Calculated properties

Calculations on an In atom (bonded to 5 O; to 6 O without the defect; 2.52 Å from the defect) at an O vacancy (charge +2; the missing O was bonded to 3 In; nearest metals In at 2.1 Å, In at 2.2 Å, In at 2.5 Å, In at 3.4 Å and In at 3.8 Å) in In<sub>2</sub>O<sub>3</sub> (amorphous) with LAK on r2SCAN geometries (remark: such values missed their lab check, which had only other elements; a learned potential made the glass) yield a quadrupole coupling C_Q of ¹¹⁵In of 272 MHz.
Calculations on an In atom (bonded to 5 O; to 6 O without the defect; 2.55 Å from the defect) at an O vacancy holding two H (charge +2; as one H on metal and a hydroxyl; the missing O was bonded to 2 In and 1 Ga; nearest metals Ga at 1.8 Å, In at 2.1 Å, In at 2.5 Å, Ga at 2.9 Å and Zn at 3.1 Å) in amorphous In-Ga-Zn oxide (In:Ga:Zn = 2:3:1) with DFT (r2SCAN) (remark: such values missed their lab check, which had only other elements; a learned potential made the glass) yield a quadrupole coupling C_Q of ¹¹⁵In of 252 MHz and a field-gradient asymmetry η of 0.53.
With LAK on r2SCAN geometries, we obtain for an In atom (bonded to 5 O at 2.07 to 2.21 Å) in amorphous In-Ga oxide (In:Ga = 3:1) (defect-free, quenched sample 5) (remark: such values missed their lab check, which had only other elements; a learned potential made the glass; the sign means little, as η is near 1) a quadrupole coupling C_Q of ¹¹⁵In of -230 MHz.
Calculations on an In atom (bonded to 6 O at 2.11 to 2.35 Å) in amorphous In-Ga-Zn oxide (In:Ga:Zn = 3:2:1) (defect-free, quenched sample 6) with r2SCAN with semicore states (remark: such values missed their lab check, which had only other elements; a learned potential made the glass) yield a quadrupole coupling C_Q of ¹¹⁵In of -231 MHz.
With LAK on r2SCAN geometries, we obtain for an In atom (bonded to 5 O; to 6 O without the defect; 2.40 Å from the defect) at an O vacancy (charge 0; the missing O was bonded to 2 In and 1 Ga; nearest metals Ga at 1.7 Å, In at 1.9 Å, In at 2.4 Å, In at 3.0 Å and Ga at 3.1 Å) in amorphous indium-gallium oxide (2:1 In:Ga) (remark: such values missed their lab check, which had only other elements; a learned potential made the glass) a quadrupole coupling C_Q of ¹¹⁵In of -183 MHz.
Calculations on an In atom (bonded to 6 O; 3.65 Å from the defect) at an O vacancy (charge 0; the missing O was bonded to 2 In and 2 Zn; nearest metals Zn at 1.4 Å, In at 1.8 Å, Zn at 1.9 Å, In at 2.5 Å and In at 3.5 Å) in amorphous multicomponent oxide with In, Ga and Zn cations in a mole ratio of 2:1:3 with LAK on r2SCAN geometries (remark: such values missed their lab check, which had only other elements; a learned potential made the glass) yield a quadrupole coupling C_Q of ¹¹⁵In of 150 MHz.
Calculations on an In atom (bonded to 4 O; to 5 O without the defect; 2.75 Å from the defect) at an O vacancy (charge +2; the missing O was bonded to 1 In, 1 Ga and 1 Zn; nearest metals Zn at 2.5 Å, In at 2.8 Å, Ga at 2.9 Å, Ga at 3.2 Å and Zn at 3.3 Å) in amorphous multicomponent oxide with In, Ga and Zn cations in a mole ratio of 1:2:1 with DFT (r2SCAN) (remark: such values missed their lab check, which had only other elements; a learned potential made the glass) yield a quadrupole coupling C_Q of ¹¹⁵In of -268 MHz and a field-gradient asymmetry η of 0.52.
Calculations on an In atom (bonded to 5 O; 2.90 Å from the defect) at interstitial H (charge -1; as a hydroxyl; nearest metals Zn at 2.5 Å, In at 2.6 Å, In at 2.9 Å, In at 2.9 Å and In at 3.0 Å) in amorphous In-Zn oxide (In:Zn = 5:1) with DFT (r2SCAN) (remark: such values missed their lab check, which had only other elements; a learned potential made the glass; it may ionize in a larger cell; metals trap two of the electrons, and in HSE06 such forms are almost never as stable as charge +1) yield a quadrupole coupling C_Q of ¹¹⁵In of 126 MHz and a field-gradient asymmetry η of 0.80.
With LAK on r2SCAN geometries, we obtain for an In atom (bonded to 5 O; 3.00 Å from the defect) at interstitial H (charge -1; as H on metal; nearest metals In at 1.8 Å, In at 3.0 Å, Ga at 3.1 Å, Ga at 3.2 Å and Ga at 3.2 Å) in amorphous multicomponent oxide with In, Ga and Zn cations in a mole ratio of 1:4:1 (remark: such values missed their lab check, which had only other elements; a learned potential made the glass; usually not the lowest form at this charge; includes a lasting rearrangement of the glass) a quadrupole coupling C_Q of ¹¹⁵In of 291 MHz.
Calculations on an In atom (bonded to 5 O; to 6 O without the defect; 3.96 Å from the defect) at interstitial H (charge -1; as a hydroxyl; nearest metals Ga at 2.6 Å, Ga at 2.7 Å, In at 2.7 Å, In at 2.8 Å and In at 3.2 Å) in amorphous multicomponent oxide with In, Ga and Zn cations in a mole ratio of 3:1:1 with LAK on r2SCAN geometries (remark: such values missed their lab check, which had only other elements; a learned potential made the glass; metals trap two of the electrons, and in HSE06 such forms are almost never as stable as charge +1) yield a quadrupole coupling C_Q of ¹¹⁵In of -334 MHz.
With LAK on r2SCAN geometries, we obtain for an In atom (with a share of the trapped electrons; neighbours O at 2.12, 2.23, 2.26, 2.26 and 2.45 Å; nearest metal In at 3.04 Å; 2.0 Å from the defect) at an O vacancy (charge 0; the missing O was bonded to 2 In and 2 Zn; nearest metals In at 1.5 Å, In at 2.0 Å, Zn at 2.5 Å, Zn at 2.9 Å and Zn at 3.0 Å) in amorphous In-Zn oxide (In:Zn = 1:3) (remark: such values missed their lab check, which had only other elements; a learned potential made the glass; includes a lasting rearrangement of the glass) a quadrupole coupling C_Q of ¹¹⁵In of -211 MHz and a field-gradient asymmetry η of 0.68.
With DFT (r2SCAN), we obtain for an In atom (bonded to 5 O; 3.82 Å from the defect) at an O vacancy holding two H (charge 0; as two H on metals; the missing O was bonded to 4 In; nearest metals In at 1.7 Å, In at 2.4 Å, In at 2.4 Å, In at 2.8 Å and Zn at 3.7 Å) in amorphous In-Zn oxide (In:Zn = 2:1) (remark: such values missed their lab check, which had only other elements; a learned potential made the glass; includes a lasting rearrangement of the glass) a quadrupole coupling C_Q of ¹¹⁵In of -196 MHz and a field-gradient asymmetry η of 0.44.
With HSE06 on r2SCAN geometries, we obtain for an In atom (bonded to 6 O; 3.56 Å from the defect) at interstitial H (charge -1; as a hydroxyl; nearest metals Ga at 2.3 Å, Ga at 2.5 Å, In at 2.5 Å, In at 3.2 Å and In at 3.2 Å) in amorphous In-Ga oxide (In:Ga = 1:1) (remark: such values missed their lab check, which had only other elements; a learned potential made the glass; metals trap two of the electrons, and in HSE06 such forms are almost never as stable as charge +1; includes a lasting rearrangement of the glass) a quadrupole coupling C_Q of ¹¹⁵In of -301 MHz.
With DFT (r2SCAN), we obtain for an In atom (bonded to 6 O; 3.91 Å from the defect) at an O vacancy with one H 3.1 Å away (charge -1; as H on metal; the missing O was bonded to 4 In; the metals nearest to the vacant site are In at 1.7 Å, In at 1.9 Å, In at 2.2 Å, In at 3.1 Å and In at 3.7 Å) in amorphous multicomponent oxide with In, Ga and Zn cations in a mole ratio of 10:1:1 (remark: such values missed their lab check, which had only other elements; a learned potential made the glass; it may ionize in a larger cell; metals trap two of the electrons, and in HSE06 such forms are almost never as stable as charge +1) a quadrupole coupling C_Q of ¹¹⁵In of 173 MHz and a field-gradient asymmetry η of 0.70.
With DFT (r2SCAN), we obtain for an In atom (bonded to 4 O and 1 H; to 6 O without the defect; 2.18 Å from the defect) at an O vacancy with one H 4.0 Å away (charge -1; as H on metal; the missing O was bonded to 4 In; the metals nearest to the vacant site are In at 1.7 Å, In at 1.9 Å, In at 2.0 Å, Zn at 3.7 Å and Ga at 3.8 Å) in amorphous multicomponent oxide with In, Ga and Zn cations in a mole ratio of 4:1:1 (remark: such values missed their lab check, which had only other elements; a learned potential made the glass; metals trap two of the electrons, and in HSE06 such forms are almost never as stable as charge +1) a quadrupole coupling C_Q of ¹¹⁵In of -259 MHz and a field-gradient asymmetry η of 0.28.
Calculations on an In atom (bonded to 5 O; 2.36 Å from the defect) at an O vacancy (charge +2; the missing O was bonded to 1 In, 1 Ga and 2 Zn; nearest metals Zn at 1.5 Å, Ga at 2.3 Å, In at 2.4 Å, Ga at 3.2 Å and Zn at 3.3 Å) in InGaZnO<sub>4</sub> (amorphous, low density, 5.53 g/cm³) with HSE06 on r2SCAN geometries (remark: such values missed their lab check, which had only other elements; a learned potential made the glass) yield a quadrupole coupling C_Q of ¹¹⁵In of 409 MHz.